Computed values

r²SCAN gives a (010) slab of FeCoPt₂ intermetallic (No. 8) (5.4 Å slab) a WF of 4.71 eV.
GGA-PBEsol predicts that a (001) slab of hafnium germanide HfGe (No. 225) (10.7 Å slab) has a WF of 4.39 eV.
WC predicts that the (110) surface of Pd5Sn (Cmme) (6.8 Å film) has a WF of 5.04 eV.
GGA-PBEsol gives a (010) slab of Mg₃PtPd intermetallic (No. 63) (15.9 Å slab) a WF of 2.85 eV.
r²SCAN gives ordered In₀.₅Al₀.₅Se (100) (No. 140) (12.2 Å slab) a WF of 5.26 eV.
HSE06+D3(BJ) predicts that a sheet of 1T-Ta2CS2 (P-3m1) (1 layer) (remark: doubtful) has a WF of 5.56 eV.
r²SCAN predicts that a (100) slab of magnesium cobalt boride MgCo₂B₂ (No. 139) (5.1 Å slab) has a WF of 4.60 eV.
HISS predicts that the (100) surface of TiCo (Pnma) (7.8 Å film) has a WF of 3.46 eV.
GGA-PBEsol predicts that a (100) slab of uranium rhodium germanide URh₂Ge₂ (No. 129) (4.1 Å slab) (remark: not the ground state) has a WF of 3.74 eV.
GGA-PBEsol predicts that a (110)-oriented slab of RuCo₂Al intermetallic (ca. 8 Å thick, outermost aluminum exchanged for titanium) has a WF of 4.67 eV.
HSE predicts that a (100) slab of MgAu₈Ga₂ intermetallic (No. 12) (14.2 Å slab) has a WF of 4.49 eV.
vdW-DF-C09 predicts that a (110) slab of Y₂ZnAl intermetallic (No. 225) (5.0 Å slab) has a WF of 2.74 eV.
r²SCAN predicts that the (100) surface of TaRh2Al (I4/mmm) (4.0 Å film) has a WF of 4.60 eV.
LDA gives a (001) slab of Ti₇Mn₂ intermetallic (No. 12) (17.9 Å slab) a WF of 3.53 eV.
r²SCAN predicts that a (11-20) slab of IrCo₃ intermetallic (No. 187) (3.9 Å slab) has a WF of 4.56 eV.
HSE gives a (010) slab of Ru₃NiAl₆ intermetallic (No. 38) (6.5 Å slab) a WF of 4.67 eV.
GGA-PBEsol gives a (101) slab of IrAuSn₄ intermetallic (No. 123) (11.3 Å slab) a WF of 4.20 eV.
HSE gives a (110) slab of lanthanum ruthenium selenide La₅RuSe₄ (No. 87) (13.4 Å slab) a WF of 2.59 eV.
r2SCAN+D3(BJ) predicts that a sheet of AlB7N4P4 (Cm) (1 layer) (remark: doubtful: the k-mesh, or the interpolation on it, may be too coarse) has a WF of 5.21 eV.
r2SCAN+SOC predicts that a (10-10) slab of CaHgSn intermetallic (No. 186) (16.6 Å slab) has a WF of 4.20 eV.
HISS predicts that a (110) slab of Sc₄ZrCu₅ intermetallic (No. 123) (9.0 Å slab) has a WF of 3.72 eV.
vdW-DF3-opt2 gives a (100) slab of rubidium sodium mercury fluoride Rb₂NaHgF₆ (No. 87) (12.3 Å slab) a WF of 7.38 eV.
GGA-PBEsol predicts that the (10-10) surface of NiAl6 (R-3) (10.5 Å film) has a WF of 4.16 eV.
r2SCAN+D3(BJ) gives a two-dimensional structure of molybdenum rhenium sulfide MoReS₄ (No. 12) (2 ML) a WF of 5.97 eV.